Calculated properties

According to PBEsol, monoclinic ordered Mg<sub>0.75</sub>Hg<sub>0.25</sub>O [C2/m] has a lowest ω<sub>opt</sub>(Γ) (< 0 if imaginary) of 82.07 cm⁻¹.
According to r2SCAN, trigonal ordered In<sub>0.25</sub>Al<sub>0.75</sub>P<sub>0.75</sub>As<sub>0.25</sub> [P3m1] has a lowest ω<sub>opt</sub>(Γ) (< 0 if imaginary) of 58.48 cm⁻¹, a mean electronic dielectric constant ε<sub>∞</sub> of 8.002, an orientationally averaged refractive index in the long-wavelength limit of 2.829 and a birefringence (n<sub>e</sub> − n<sub>o</sub>) of 0.078.
At the r2SCAN level, tetragonal CdRhMg<sub>4</sub> [P4/mmm] shows a lowest ω<sub>opt</sub>(Γ) (< 0 if imaginary) of 60.15 cm⁻¹.
According to r2SCAN, tetragonal ordered AgBr<sub>0.2</sub>I<sub>0.8</sub> [I4/mmm] (fixed Na<sub>5</sub>BrI<sub>4</sub> cell) has a lowest ω<sub>opt</sub>(Γ) (< 0 if imaginary) of -37.74 cm⁻¹, a mean electronic dielectric constant ε<sub>∞</sub> of 5.447, an orientationally averaged refractive index in the long-wavelength limit of 2.334 and a birefringence (n<sub>e</sub> − n<sub>o</sub>) of -0.041.
According to PET-OMAD-S (machine-learned potential), LaLu5WO12 [P1] has a lowest ω<sub>opt</sub>(Γ) (< 0 if imaginary) of 61.44 cm⁻¹.
At the PBEsol level, trigonal Zn<sub>2</sub>SrF<sub>6</sub> [P-31m] (+2% uniaxial deformation along [1-100], cell otherwise fixed) shows a lowest ω<sub>opt</sub>(Γ) (< 0 if imaginary) of 97.56 cm⁻¹, a mean electronic dielectric constant ε<sub>∞</sub> of 2.310 and an orientationally averaged refractive index in the long-wavelength limit of 1.520.
According to r2SCAN, orthorhombic Zr<sub>2</sub>CaSeO<sub>8</sub> [Cmmm] (fixed CaZr<sub>2</sub>TeO<sub>8</sub> cell) has a lowest ω<sub>opt</sub>(Γ) (< 0 if imaginary) of 82.23 cm⁻¹.
At the PBEsol level, tetragonal AlIn<sub>2</sub>MgSr [I-4m2] shows a lowest ω<sub>opt</sub>(Γ) (< 0 if imaginary) of 63.48 cm⁻¹, an ab-plane electron-phonon resistivity at 300 K of 13.79 μΩ·cm, a phonon contribution to the c-axis resistivity at 300 K of 35.52 μΩ·cm, an EPC constant λ of 0.267 and a 300 K electron mean free path of 14.50 nm.
At the HSE06+D3(BJ) level, triclinic ordered NbOI<sub>0.5</sub>Br<sub>1.5</sub> [P1] (uniaxial [010] strain of +3%) shows a lowest ω<sub>opt</sub>(Γ) (< 0 if imaginary) of 65.70 cm⁻¹.
At the PBEsol level, tetragonal AlRhIrTi [I-4m2] shows a lowest ω<sub>opt</sub>(Γ) (< 0 if imaginary) of 140.5 cm⁻¹.
According to PBEsol, monoclinic Pb<sub>3</sub>Sn<sub>3</sub>S<sub>2</sub>Se<sub>4</sub> [C2] (-0.5% equibiaxial strain in (010)) has a lowest ω<sub>opt</sub>(Γ) (< 0 if imaginary) of 34.21 cm⁻¹.
At the PBEsol level, hexagonal AlLaGe [P-6m2] shows a lowest ω<sub>opt</sub>(Γ) (< 0 if imaginary) of 39.23 cm⁻¹.
At the PBEsol level, Ge7Sn9 [P3m1] (remark: metallic, and in good metals electrons carry most of the heat; the lattice part leaves out scattering by electrons, so may be too high) shows a lowest ω<sub>opt</sub>(Γ) (< 0 if imaginary) of 21.44 cm⁻¹ and a c-axis phonon thermal conductivity κ<sub>ph</sub> at T = 300 K of 8.334 W/m-K.
According to PET-OMat-S (machine-learned potential), MoIr2Cu [P4/mmm] has a lowest ω<sub>opt</sub>(Γ) (< 0 if imaginary) of 101.2 cm⁻¹.
At the EAM (force field) level, tetragonal AuPd<sub>3</sub> [I4/mmm] shows a lowest ω<sub>opt</sub>(Γ) (< 0 if imaginary) of 113.8 cm⁻¹.
At the PBEsol level, scheelite-type MoCaO<sub>4</sub> shows a lowest ω<sub>opt</sub>(Γ) (< 0 if imaginary) of 104.8 cm⁻¹.
At the PET-OMat-S+D3(BJ) (machine-learned potential) level, Sb4Se3 [R-3m] (at 2 GPa) shows a lowest ω<sub>opt</sub>(Γ) (< 0 if imaginary) of 43.10 cm⁻¹.
According to r2SCAN, InGa3PBi3 [P3m1] has a lowest ω<sub>opt</sub>(Γ) (< 0 if imaginary) of 22.77 cm⁻¹.
At the r2SCAN level, triclinic ordered In<sub>0.5</sub>Ga<sub>0.25</sub>Al<sub>0.25</sub>Sb<sub>0.75</sub>As<sub>0.25</sub> [P1] (+2% equibiaxial strain in (001)) shows a lowest ω<sub>opt</sub>(Γ) (< 0 if imaginary) of 53.49 cm⁻¹.
At the PBEsol level, orthorhombic Pt<sub>2</sub>ScLa [Amm2] shows a lowest ω<sub>opt</sub>(Γ) (< 0 if imaginary) of 59.65 cm⁻¹.
At the PBEsol level, orthorhombic Al<sub>4</sub>PtRh<sub>3</sub> [Pmmm] (P = 1.5 GPa) shows a lowest ω<sub>opt</sub>(Γ) (< 0 if imaginary) of 97.67 cm⁻¹.
According to r2SCAN, HgTlAlSeTe3 [P1] has a lowest ω<sub>opt</sub>(Γ) (< 0 if imaginary) of 34.42 cm⁻¹.
According to vdW-DF3-opt2, cubic CH<sub>4</sub> [I-43m] (P = 0.5 GPa) (remark: doubtful: the pseudopotential, basis or grid may have caused an error) has a lowest ω<sub>opt</sub>(Γ) (< 0 if imaginary) of 193.5 cm⁻¹.
At the PBEsol level, La4Al4SeS [C2/m] shows a lowest ω<sub>opt</sub>(Γ) (< 0 if imaginary) of 85.27 cm⁻¹.